Sc2S3 (space group C2/m) | PET-OMat-S (machine-learned potential) | mean atomic volume 21.4 Å^3/atom
WTaCN (space group Pmm2, No. 25), neutral missing W atom (VW), 32-atom supercell | GGA-PBE | mean density of states in a window of roughly ±0.4 eV centred on EF 0.270 states/eV per atom
WO2Br2 (space group Pmma, No. 51), nanosheet, 1-layer | GGA-PBE | VBM depth below vacuum 6.78 eV
sphalerite (ZnS), (110)-oriented surface, 15.4 Å slab | HSE06@PBE | theoretical minimum direct band gap 3.344 eV; vs measured: bulk ZnS (β, F-43m): band gap 3.54 eV (300 K)
ZnCdTe2(11-20) surface (space group R3m, No. 160), 4.5 Å slab | HSE06@PBE | electron affinity 3.10 eV
monoclinic CoGe(100) surface, 5.7 Å slab | GGA-PBEsol | mean density of states in a window of roughly ±0.2 eV centred on EF 0.779 states/eV per atom
AuKS(100) surface (space group Cmcm, No. 63), 6.3 Å slab | GGA-PBEsol | VBM depth below vacuum 4.64 eV
AlInCu(110) surface (space group F-43m, No. 216), 8.6 Å slab | GGA-PBE | vacuum work function 4.41 eV
WCrAl10 (space group P312), Ge substituting for Al (site 2 of 5), 1 in 30 | r2SCAN meta-GGA | ΔE_sub 1.01 eV
Zr2SSe2Te (space group P3m1, No. 156), Te-site I (ITe) (site 2 of 2), 1 in every 8 substituted | r2SCAN+D3(BJ) | cell parameter a 3.713 Å | cell parameter along the c axis 26.22 Å | average bond length at the dopant site (3 nearest neighbors) 2.981 Å | ΔV/V (per-atom volumes) -0.296 %
rutile IrO2 | SevenNet-l3i5 (machine-learned potential) | E_f -0.78 eV/atom; vs measured: formation enthalpy -242 kJ/mol
Ti2NiMgO6 (space group R3, No. 146), neutral missing Mg atom (VMg), relative to the pure elements, supercell of 40 atoms | GGA-PBEsol | E_f 6.71 eV